Simulation summary

When the V_Pb^{0} defect (site 1 of 4) in Pb4Sn3S6Se [No. 8] (42-atom supercell, elemental reference states) is calculated with HSE (remark: doubtful: it includes the strain energy of another functional's geometry), the formation energy is 1.6 eV.
We ran LDA on a RhZn2Ga(11-20) slab [No. 194] (d_slab = 10.4 Å) and found that its density of states within about 0.2 eV of the Fermi level is 0.426 states/eV per atom.
When Ga substituting for Ti in α-Ti [P63/mmc] (2.08% Ga) is calculated with r²SCAN, the lattice constant a is 2.929 Å, the lattice constant c is 4.635 Å, the mean distance from the doped site to its 12 nearest neighbours is 2.864 Å and the change in volume per atom is -0.464 %.
We ran LDA on the Pt_Pd defect in Pd2Cu2Sn [No. 12] (1/12 substitution) and found that its density of states within about 0.4 eV of the Fermi level is 0.379 states/eV per atom.
When a (001) surface slab of CaMgF4 (around 8 Å in thickness, indices relative to the ordered structure's axes, outermost F exchanged for Br) is calculated with HSE, the theoretical band gap is 5.8 eV.
When Ti2MnRh2AuAl2 [No. 115] is calculated with PET-OMat-S (machine-learned potential), the volume is 14 Å³ per atom.
When a Cr8Co(110) slab [No. 139] (d_slab = 11.9 Å) is calculated with r²SCAN (remark: doubtful), the theoretical band gap is 0.0 eV.
When the (11-20) surface of InAl3P2As2 [R3m] (10.0 Å film) is calculated with vdW-DF-cx, the ionization energy is 5.5 eV.
When CdZn6O7 [No. 5] is calculated with MS-PBEl (remark: doubtful: it includes the strain energy of another functional's geometry), the formation energy is -1.2 eV per atom.
We ran HSE on SrRu2Ga5 [No. 12] and found that its volume is 19 Å³ per atom.
We ran LDA on Cr2Pd5Pt [No. 139] (remark: not the ground state) and found that its magnetocrystalline anisotropy per volume (positive for an easy axis) is 2.921 MJ/m³, its orbital moment of the most magnetic element is 0.038 μB, its energy of mixing from CrPt3 and CrPd3 in the Pm-3m structure is -11.17 meV/atom, its Poisson's ratio (Hill average) is 0.312, its longitudinal speed of sound in a polycrystal is 5.409 km/s and its transverse speed of sound in a polycrystal is 2.825 km/s.
We ran HSE on a Pt8Sn(100) slab [No. 139] (d_slab = 8.4 Å) (remark: doubtful) and found that its density of states within about 0.2 eV of the Fermi level is 0.778 states/eV per atom.